Simulation summary

chalcopyrite SnBeAs2, arsenic self-interstitial / r2SCAN with HSE06 band edges / transition level above valence band (+2/+1): 0.02 eV / transition level below conduction band (+2/+1): 1.31 eV / transition level above valence band (+1/0): 0.25 eV / transition level below conduction band (+1/0): 1.08 eV / transition level above valence band (0/-1): 0.68 eV / transition level below conduction band (0/-1): 0.66 eV
GaN, fluorine in an interstitial position complexed with a zinc-on-gallium substitution / HSE06 (remark: Zn_Ga–F_i(+1) can rearrange into a lower defect; Zn_Ga–F_i can rearrange into a lower defect; shallow levels aren't counted) / highest stable charge: 1 e
Cd3ZnTe4 (I-42m), Te on Cd's site, site 4d at 0 0.5 0.25 / r2SCAN+rVV10 with HSE06 band edges / emission width at 300 K (electron capture at charge +1): 0.35 eV
monoclinic HfO2 (P21/c), vacancy on the oxygen sublattice, Wyck. 4e, frac. coords 0.43 0.17 0.66, defect's lowest-energy growth limit / r2SCAN with HSE06 band edges (remark: further charges may be stable) / formation energy with Fermi level in mid gap: -0.72 eV
chalcopyrite InAlAs2 (I-42d), neutral As vacancy, As-rich / r2SCAN+rVV10 / unrelaxed formation energy: 4.23 eV / change of net moment: 1 μB
PbIBr (Pnma), tellurium-on-iodine substitution / r2SCAN+rVV10 with HSE06 band edges (remark: further charges may be stable) / zero phonon line (electron capture at charge 0): 2.14 eV / relaxation energy (electron capture at charge 0): 0.64 eV / mean phonon energy (electron capture at charge 0): 10 meV / lower bound on the Huang Rhys factor (electron capture at charge 0): 64.0 / classical barrier to nonradiative capture (electron capture at charge 0): 0.87 eV / emission peak if radiative (electron capture at charge 0): 1.50 eV
ordered Hf0.5Zr0.5O2 (Pc), silicon-on-hafnium substitution complexed with a fluorine-on-oxygen substitution, ordered mixed crystal / PBE0 (remark: some electrons of F_O–Si_Hf(-3) may be the host's own; some electrons of F_O–Si_Hf(-5) may be the host's own; F_O–Si_Hf(-5) may not be converged) / transition level above valence band (-3/-5): 5.90 eV
NaErO2 (C2/c), O vacancy, site 8f at 0.21 0.44 0.21 / r2SCAN with HSE06 band edges / emission width at 300 K (electron capture at charge +2): 0.60 eV
Al4SiO8 (C2/m), boron-on-silicon substitution, in the growth regime where the defect forms most readily / r2SCAN with HSE06 band edges / formation energy with Fermi level in mid gap: 1.82 eV
LiO3 (Imm2), (130) surface, ending in O over LiO, from the bulk band edges / r²SCAN / ionization energy: 7.0 eV
AlB2-type YB2, (0001) surface, terminated by a half-occupied layer of Y over 2 B / r²SCAN / tensile surface stress averaged over directions: 3.9 N/m
Ga2SbSe4 (P4/nnc), vacancy on the selenium sublattice, in the growth regime where the defect forms most readily / r2SCAN+rVV10 with HSE06 band edges / formation energy with Fermi level in mid gap: 1.94 eV
GaZr3C (Cmcm), (010) surface, terminated by 2 Zr over Zr / r²SCAN / work function: 3.6 eV
ZnSiAsP (I212121), vacancy on the silicon sublattice / r2SCAN with HSE06 band edges (remark: further charges may be stable) / transition level above valence band (-2/-3): 1.50 eV / transition level below conduction band (-2/-3): 0.31 eV
Cu2BaP4 (Fddd), (001) surface, terminated by a half-occupied layer of Ba over 2 P / r²SCAN / outer atoms move out from slab middle (Ba): -0.41 Å
AlYGeO5 (Pbam), neutral vacancy on the oxygen sublattice, Wyckoff site 4h, x = 0.15, y = 0.07, z = 0.5, oxygen-rich growth / r²SCAN / defect formation energy: 4.8 eV
Ta5B2P (I4/mcm), (101) surface, terminated by a half-occupied layer of P over Ta / r²SCAN / outer atoms move out from slab middle (P): -0.10 Å
Ni2.25Pd0.75B (Pnma), substitutionally disordered alloy / r²SCAN / energy of formation: -0.2 eV/atom
W7Ti (P4/mmm), dilute limit of Pd doping / r²SCAN (remark: it replaces W) / heat of solution at saturation: 1.87 eV / change of volume: -0.1 Å³ per solute atom
AlZr3N2 (P63/mmc), (10-10) surface, ending in 0.5 Al (out of AlZr) over Zr (out of ZrN), N (out of ZrN), Al0.5Zr (out of AlZr) and ZrN / r²SCAN / outer atoms move out from slab middle (Al): -0.51 Å
Hf3GeO8 (P-43m), aluminum-on-germanium substitution / r2SCAN with HSE06 band edges / emission width at 300 K (electron capture at charge 0): 0.65 eV
beta-HgS (F-43m), (100) surface, ending in half a plane of Hg over S / r2SCAN+rVV10 / tensile surface stress averaged over directions: 0.2 N/m
HgO (P3221), (11-20) surface, ending in HgO2 over 2 Hg, from the bulk band edges / r2SCAN+rVV10 / electron affinity: 4.9 eV
Al3VTi2 (Cmmm), (110) surface, terminated by a half-occupied layer of Al over V / r²SCAN / work function: 4.1 eV